Simulation summary

crystal & space group & method & remark & B/G ratio & speed of sound (longitudinal) [km s⁻¹] & v$_t$ [km s⁻¹] & Debye velocity [km s⁻¹] & T$_{Debye}$ [K] & κ$_{min}$ [W/mK] \\
\hline
Ho$_3$Os & Pnma, No. 62 & r2SCAN & metallic, and in good metals electrons carry most of the heat & 2.17 & 3.23 & 1.72 & 1.93 & 194 & 0.43 \\
Y2B5 & P21/c & r2SCAN & metallic, and in good metals electrons carry most of the heat & 1.27 & 7.80 & 4.83 & 5.33 & 684 & 1.8 \\
SbScTe$_3$ & Pnma, No. 62 & r2SCAN+rVV10 & - & 1.89 & 2.89 & 1.61 & 1.79 & 167 & 0.33 \\
Ag$_4$Al$_7$Zn & P$\bar{3}$m1, No. 164 & r2SCAN & metallic, and in good metals electrons carry most of the heat & 2.57 & 5.04 & 2.55 & 2.86 & 336 & 0.88 \\
PtSc$_2$Sn & P2$_1$/m, No. 11 & r2SCAN & metallic, and in good metals electrons carry most of the heat & 2.10 & 4.56 & 2.46 & 2.75 & 298 & 0.70 \\
Ba$_2$O$_5$Sc$_2$ & Pbam, No. 55 & r2SCAN & - & 2.02 & 5.86 & 3.20 & 3.57 & 424 & 1.1 \\
YWO4 & Cmmm & r2SCAN+U & - & 2.37 & 6.54 & 3.40 & 3.80 & 481 & 1.3 \\
Mg2CoRhSb2 & Ibam & r2SCAN & metallic, and in good metals electrons carry most of the heat & 2.06 & 4.58 & 2.48 & 2.77 & 310 & 0.75 \\
CuFe$_3$O$_{16}$P$_4$ & Pm, No. 6 & r2SCAN+U & - & 1.23 & 5.70 & 3.56 & 3.92 & 514 & 1.4 \\
cerium zirconium fluoride CeZrF₇ & P2₁ & r2SCAN+U & - & 1.90 & 4.46 & 2.48 & 2.76 & 319 & 0.79 \\
LaMgZnGe2 & I-4m2 & r2SCAN & metallic, and in good metals electrons carry most of the heat & 1.95 & 4.50 & 2.48 & 2.77 & 298 & 0.69 \\
SrRhPdP2 & I-4m2 & r2SCAN & metallic, and in good metals electrons carry most of the heat & 3.31 & 4.88 & 2.26 & 2.55 & 295 & 0.79 \\
In$_5$NiSc & P4/mmm, No. 123 & r2SCAN & metallic, and in good metals electrons carry most of the heat & 3.00 & 3.77 & 1.81 & 2.03 & 219 & 0.54 \\
F$_6$Rb$_2$Zn & Fm$\bar{3}$m, No. 225 & r2SCAN & - & 2.18 & 2.96 & 1.58 & 1.77 & 205 & 0.52 \\
Al$_3$IrTi$_2$ & P6$_3$/mmc, No. 194 & r2SCAN & metallic, and in good metals electrons carry most of the heat & 1.63 & 6.47 & 3.76 & 4.17 & 498 & 1.3 \\
Y2MnN3 & Immm & r2SCAN & - & 1.49 & 7.47 & 4.44 & 4.92 & 625 & 1.7 \\
TbPt4In & F-43m & r2SCAN & metallic, and in good metals electrons carry most of the heat & 3.01 & 4.02 & 1.93 & 2.17 & 245 & 0.63 \\
ordered LaMg$_{0.5}$Zn$_{1.5}$In$_2$ & P$\bar{4}$m2, No. 115 & r2SCAN & metallic, and in good metals electrons carry most of the heat & 1.71 & 4.08 & 2.34 & 2.60 & 270 & 0.59 \\
C12H13N3O3 & P-1 & r2SCAN+rVV10 & - & 3.00 & 3.95 & 1.90 & 2.13 & 308 & 1.0 \\
CoFeMnSb & F$\bar{4}$3m, No. 216 & r2SCAN & metallic, and in good metals electrons carry most of the heat & 1.91 & 5.82 & 3.23 & 3.60 & 455 & 1.2 \\
F$_4$InV & C2/c, No. 15 & r2SCAN+U & - & 1.55 & 3.75 & 2.21 & 2.45 & 297 & 0.75 \\
Mo$_5$O$_{16}$U & P2, No. 3 & r2SCAN+U & - & 2.00 & 6.15 & 3.36 & 3.75 & 471 & 1.3 \\
C$_{19}$H$_{20}$O$_4$ & P1, No. 1 & r2SCAN+rVV10 & - & 3.10 & 3.70 & 1.76 & 1.98 & 288 & 0.96 \\
Rh$_5$ScTi$_4$ & P4/mmm, No. 123 & r2SCAN & metallic, and in good metals electrons carry most of the heat & 4.46 & 5.28 & 2.20 & 2.48 & 299 & 0.88 \\